Formula  System  Theory  Remark  Removal energy of the most easily removed site found, with surface species providing any ligands [eV]
InP(110) + 12.2 F/nm² (adsorbed on the bare surface)  removal of one surface atom as In(g), surface area of 1.47 nm² per cell  RPBE//r2SCAN+rVV10  not checked against measurements; a rebuilt layer, which a real surface needn't reach; an upper bound  3.81
chlorine-terminated (100) surface of Si₀.₅Ge₀.₅ in the 2×1 reconstruction, each dimer atom singly capped, following adsorption of 19.6 oxygen atoms per square nanometer  removal of one surface atom as GeCl(g), surface area of 1.23 nm² per cell  r2SCAN+rVV10  not checked against measurements; a rebuilt layer, which a real surface needn't reach; an upper bound; one random arrangement of the alloy  5.38
Si(111), with one H on each top Si atom, after adsorbing 5.2 HCl per nm²  removal of one surface atom as SiCl4(g), 1.15 nm² cell  RPBE//r2SCAN+rVV10  not checked against measurements; a rebuilt layer, which a real surface needn't reach; an upper bound  0.63
initially bare bixbyite In2O3(111), after replacing 3.4 O per nm² by 2 F each  removal of one surface atom as InF3(g), 1.78 nm² cell  r2SCAN+rVV10  not checked against measurements; a rebuilt layer, which a real surface needn't reach; an upper bound  6.34
initially bare Cu(111), after adsorbing 1.5 F per nm²  removal of one surface atom as Cu(g), 0.66 nm² cell  r2SCAN+rVV10  not checked against measurements; an upper bound  4.83
initially bare RuAl(110), after adsorbing 12.0 Cl per nm²  removal of one surface atom as RuCl4(g), 1.00 nm² cell  rev-vdW-DF2//r2SCAN+rVV10  not checked against measurements; a rebuilt layer, which a real surface needn't reach; an upper bound; r2SCAN+rVV10's magnetism here may be an artefact  5.63
Ru(0001) precovered with 1/4 ML O in hcp hollow sites (2×2) after adsorption of 7.9 F atoms per nm²  removal of one surface atom as RuOF4(g), surface area of 1.01 nm² per cell  RPBE//r2SCAN+rVV10  not checked against measurements; an upper bound  4.65
bare gold (100) facet  removal of one surface atom as Au(g), surface area of 1.34 nm² per cell  r2SCAN+rVV10  not checked against measurements; an upper bound  4.23
4H-SiC(0001), with one H on each top Si atom, after adsorbing 6.1 HCl per nm²  removal of one surface atom as CCl4(g), surface area of 0.98 nm² per cell  RPBE//r2SCAN+rVV10  not checked against measurements; a rebuilt layer, which a real surface needn't reach; an upper bound; on the hexagonally stacked one of this polytype's two terraces  6.48
HCl-covered hydroxylated anatase TiO₂(001) (terminal OH density 4.7 nm⁻², HCl coverage 4.7 nm⁻²)  removal of one surface atom as TiCl4(g), surface area of 1.28 nm² per cell  r2SCAN+rVV10  not checked against measurements; an upper bound  4.53
TiN(100), bare before modification, with each of 5.6 N per nm² replaced by 3 Cl  removal of one surface atom as TiCl2(g), surface area of 0.71 nm² per cell  r2SCAN+rVV10  not checked against measurements; a rebuilt layer, which a real surface needn't reach; an upper bound  3.15
initially bare amorphous HfO₂ surface at an adsorbed HCl coverage of 15.1 nm⁻²  removal of one surface atom as HfCl4(g), surface area of 1.20 nm² per cell  rev-vdW-DF2//r2SCAN+rVV10  not checked against measurements; a rebuilt layer, which a real surface needn't reach; an upper bound; one patch of a glass that a learned potential made  1.33
I-adsorbed Pt(111) (θ = 5.0 I/nm², initially adsorbate-free surface)  removal of one surface atom as Pt(g), surface area of 0.80 nm² per cell  rev-vdW-DF2//r2SCAN+rVV10  not checked against measurements; an upper bound  6.32
initially bare Ir(111), after adsorbing 23.6 F per nm²  removal of one surface atom as IrF6(g), 0.76 nm² cell  rev-vdW-DF2//r2SCAN+rVV10  not checked against measurements; a rebuilt layer, which a real surface needn't reach; an upper bound  1.82
amorphous Al₂O₃ with F (rearranged, 5.4 O replaced per nm², 2 F added per O removed)  removal of one surface atom as AlF3(g), surface area of 1.11 nm² per cell  r2SCAN+rVV10  not checked against measurements; a rebuilt layer, which a real surface needn't reach; an upper bound; one patch of a glass that a learned potential made  3.76
(111)-oriented bixbyite Y₂O₃ with 6.2 oxygen atoms per nm² of its clean surface exchanged for chlorine at 2 Cl per O  removal of one surface atom as YCl3(g), surface area of 1.94 nm² per cell  HSE06//r2SCAN+rVV10  not checked against measurements; a rebuilt layer, which a real surface needn't reach; an upper bound  1.88
I-adsorbed Al(111) (θ = 3.6 I/nm², initially adsorbate-free surface)  removal of one surface atom as AlI(g), surface area of 0.83 nm² per cell  rev-vdW-DF2//r2SCAN+rVV10  not checked against measurements; an upper bound  2.35
α-quartz SiO2(0001) with 9.7 geminal silanols per nm², after adsorbing 4.2 HF per nm²  removal of one surface atom as H2O(g), 1.44 nm² cell  RPBE//r2SCAN+rVV10  not checked against measurements; a rebuilt layer, which a real surface needn't reach; an upper bound  0.35
previously adsorbate-free (100) face of MgO loaded with 8.5 HF per square nanometer  removal of one surface atom as H2O(g), surface area of 1.41 nm² per cell  RPBE//r2SCAN+rVV10  not checked against measurements; a rebuilt layer, which a real surface needn't reach; an upper bound  0.57
O-adsorbed Rh(100) (θ = 27.9 O/nm², initially adsorbate-free surface)  removal of one surface atom as Rh(g), surface area of 1.15 nm² per cell  r2SCAN+rVV10  not checked against measurements; a rebuilt layer, which a real surface needn't reach; an upper bound; its electronic state is in doubt  7.27
initially bare CoSi2(111), ending in a Si-Co-Si trilayer, after adsorbing 0.9 H per nm²  removal of one surface atom as Co(g), 1.10 nm² cell  r2SCAN+rVV10  not checked against measurements; an upper bound  6.37
otherwise bare NiSi(010) slab (Pnma, with b the smallest lattice parameter) carrying 7.1 I adatoms per nm²  removal of one surface atom as SiI4(g), surface area of 1.13 nm² per cell  rev-vdW-DF2//r2SCAN+rVV10  not checked against measurements; a rebuilt layer, which a real surface needn't reach; an upper bound; the starting surface has a lower form  4.11
OH-terminated amorphous InGaZnO₄ (restructured, HCl uptake of 6.9 molecules nm⁻²)  removal of one surface atom as ZnCl2(g), surface area of 1.16 nm² per cell  r2SCAN+rVV10  not checked against measurements; a rebuilt layer, which a real surface needn't reach; an upper bound; one patch of a glass that a learned potential made  1.69
previously adsorbate-free (101̄0) face of GaN loaded with 9.1 HF per square nanometer  removal of one surface atom as GaF3(g), surface area of 0.99 nm² per cell  HSE06//r2SCAN+rVV10  not checked against measurements; a rebuilt layer, which a real surface needn't reach; an upper bound  2.77